Calculated properties

Formula & Symmetry & Method & Remark & ΔE_mix vs. I41/amd YVO₄ and I41/amd YTaO₄ [meV per atom] \\
\hline
tetragonal Y₂TaVO₈ & #119 & vdW-DF-C09 & doubtful: it includes the strain energy of another functional's geometry & 1.824 \\